compound & system & theory & remark & harmonic wavenumber of the band's lowest mode [cm-1] & harmonic wavenumber of the band's highest mode [cm-1] \\
\hline
clean Si(100)-p(2×2) with buckled dimers & band of the N-C stretch of CH2 bonded to C and N (mixed with the rock of CH3 bonded to C; the lower in wavenumber of 2 such; 2 modes per cell) at the reacting site after the step Hf(NEtMe)4 → Hf(NEtMe)3* + NEtMe*, A_cell = 1.2 nm² & r2SCAN+rVV10 & the product may have lower forms & 851 & 864 \\